compound  system  theory  remark  result
amorphous SiO2 with 4.1 OH per 100 Å² of surface  reaction [C8H17O3P]H* + Hf(NMe2)4 → [C8H17O3P]Hf(NMe2)3* + HNMe2 (Hf(NMe2)4 = tetrakis(dimethylamido)hafnium) at a full inhibitor layer of octylphosphonic acid (bound by OctPO3H2 + OH* → PC8H18O3* + H2O; 4.1 per nm²), 1.45 nm² surface unit cell  r²SCAN+rVV10  one patch of a glass that a learned potential made; the slab has a lower form  transition-state H–N distance (reacting atoms) 1.03 Å; transition-state Hf–O distance (reacting atoms) 2.90 Å; transition-state O–H distance (reacting atoms) 1.86 Å; transition-state Hf–N distance (reacting atoms) 2.19 Å
model of the native oxide film on cobalt, wurtzite CoO(0001) with bridging OH at a surface density of 5.7 nm⁻²  reaction O-H* + Hf(NMe2)4 → O-Hf(NMe2)3* + HNMe2 (Hf(NMe2)4 = tetrakis(dimethylamido)hafnium) at a full inhibitor layer of (dimethylamino)trimethylsilane (bound by SiMe3(NMe2) + H* → SiC3H9* + C2H7N; 2.8 per nm²), less one molecule per cell,, 1.40 nm² surface unit cell  r²SCAN+rVV10  -  transition-state H–N distance (reacting atoms) 1.39 Å; transition-state Hf–O distance (reacting atoms) 2.13 Å; smallest of 3 reacting O–H interatomic distances at the saddle point 0.99 Å; d(O–H)_TS, longest of 3 reacting pairs 1.71 Å; transition-state Hf–N distance (reacting atoms) 2.28 Å